Computed values

We ran HSE06 on As4O8 (C2/c, #15) and found that its theoretical least direct gap is 5.12 eV and its theoretical band gap with spin-orbit coupling is 4.89 eV.
We ran r²SCAN on HfTa2C2 (P6_3mc, #186) and found that its density is 14.06 g/cm³, its energy above competing phases is 63 meV/atom, its cohesive energy is 8.29 eV/atom and its states at Fermi level is 0.27 per eV per atom.
We ran HSE06 on Gd3LuTi4O14 (R-3m, #166) and found that its theoretical band gap is 4.42 eV.
We ran r²SCAN on Tl3Ni6S8 (Amm2) and found that its volume is 21.8 Å³/atom.
When CoMn7O8 (F-43m, #216) is calculated with r²SCAN, the largest atomic moment is 3.85 μB, the magnetisation is 0.00 T and the lead of parallel spins over the best other order is -276 meV per magnetic atom.
When Sr2NdSbO6 (P21/c) is calculated with r²SCAN, the shear modulus is 67 GPa and the Young's modulus is 173 GPa.
We ran HSE06 on Sr9B8O7N12 (Pm, #6) and found that its theoretical band gap is 1.68 eV.
When Ta2W7 (Im-3m, #229) (no spin) is calculated with r²SCAN, the formation energy is -0.09 eV/atom.
We ran r2SCAN+rVV10 on HgBe4Te5 (C222, #21) and found that its formation energy is -0.36 eV/atom.
When Li5Ga4Al11O10N10 (Pmc2_1, #26) is calculated with HSE06, the theoretical least direct gap is 5.01 eV, the theoretical band gap with spin-orbit coupling is 5.01 eV, the density is 3.63 g/cm³ and the energy above competing phases is 36 meV/atom.
We ran r2SCAN+rVV10 on Be4PoSe3 (I-42m, #121) and found that its net magnetic moment is 0.00 μB/atom.
We ran r2SCAN+rVV10 on K3In2AlTe6 (110) (I4/mcm, #140) (remark: may be polar) and found that its surface energy is 0.62 J/m2.
We ran r2SCAN+U on KWO3 (Pm-3m, #221) and found that its net magnetic moment is 0.00 μB/atom.
We ran r2SCAN+rVV10 on CsLiSn2 (R-3m, #166) and found that its density is 4.53 g/cm³, its energy above competing phases is 56 meV/atom, its cohesive energy is 2.69 eV/atom and its states at Fermi level is 0.04 per eV per atom.
When SrZnAsF (P4/nmm, #129) is calculated with r²SCAN, the formation energy is -2.12 eV/atom.
When HoZnPO (P6_3mc, #186) is calculated with r²SCAN, the shear modulus is 65 GPa and the Young's modulus is 163 GPa.
We ran r2SCAN+rVV10 on CsBO2 (R-3c, #167) and found that its shear modulus is 9 GPa and its Young's modulus is 23 GPa.
When Cs4Au3 (0001) (R-3m, #166) is calculated with r2SCAN+rVV10, the work function is 2.23 eV.
We ran r²SCAN on Y2ThSiON4 (Cmc2_1, #36) and found that its density is 6.20 g/cm³, its energy above competing phases is 217 meV/atom and its cohesive energy is 6.50 eV/atom.
When the (21-31) surface of Ge3P2Se3 (R3m) is calculated with r2SCAN+D4, the surface energy is 0.30 J/m2.
We ran HSE06 on LiPaO3 (C222_1, #20) and found that its theoretical band gap is 3.69 eV.
When Hf29TiO32N18 (Cm, #8) is calculated with r²SCAN (remark: the magnetic order is undecided), the largest atomic moment is 1.17 μB, the magnetisation is 0.02 T and the lead of parallel spins over the best other order is 0.0 meV per magnetic atom.
When SrSn2Bi (R-3m, #166) is calculated with r²SCAN, the formation energy is -0.42 eV/atom.
When MoTe2O7 (P21/c) is calculated with r²SCAN, the formation energy is -1.47 eV/atom.
We ran r²SCAN on diaspore (AlO(OH)) and found that its elongation of the equilibrium shape is 1.15, its flatness of the equilibrium shape is 1.43, its share of the equilibrium shape on its main form of face is 41 %, its mean surface energy of the equilibrium shape is 1.04 J/m², its formation energy of a 5 nm particle is -2.431 eV per atom and its sphericity of the equilibrium shape is 0.87. In the lab, AlO(OH) (boehmite, Cmcm) shows a mean surface energy of 0.5 J/m².
We ran r²SCAN on Ir5Cu3Ga12 (P3m1) (no spin) and found that its volume is 15.6 Å³/atom.
We ran r2SCAN+D4 on Li14Pt5B10C10 (0001) (R-3m, #166) and found that its surface energy is 0.20 J/m2.
We ran r²SCAN on Mn3B4 (Immm, #71) and found that its net magnetic moment is 1.01 μB/atom.
When NaAu2In3 (Cmcm, #63) is calculated with r²SCAN, the theoretical band gap is 0.00 eV.
When Li4ThBi2Te (R-3m, #166) is calculated with r2SCAN+rVV10, the bulk modulus is 36 GPa.
When Rb3VSe4 (I-43m, #217) is calculated with r²SCAN, the formation energy is -1.22 eV/atom.
When Na2TbAu2Te4 (C2/m) is calculated with r²SCAN, the formation energy is -0.88 eV/atom.